Computed values

Compound  Symmetry  Case  measured  Functional  Remark  Work function [eV]
Ir3Ni  P-6m2  (11-20) surface, 8.1 Å film  -  BLYP  -  4.12
MgHf4N5  I4/m  (110) surface, 10.0 Å film  -  v2-sregTM  -  2.88
Mn4P2U(100)  P42/mnm  d_slab = 10.4 Å  -  hybrid DFT (HSE06)  doubtful  4.66
TiSnSSe3  -  neutral Se vacancy (site 5 of 6) in a sheet, 36-atom cell  -  MS-PBEl  doubtful  5.39
Sc2NS  P63/mmc  (11-20) surface, 8.3 Å film  -  hybrid DFT (HSE06)  -  2.69
D023 zirconium trialuminide(100)  I4/mmm  d_slab = 8.0 Å  ZrAl3 (phase not stated): work function = 3.31 eV (1400 K, approximate)  DFT-LDA  -  4.43
Hf6MnZn5(001)  Immm  d_slab = 20.5 Å  -  DFT (r2SCAN)  -  4.42
SrRuSi3  I4mm  (100) surface, 8.4 Å film  -  r2SCAN+SOC  -  3.56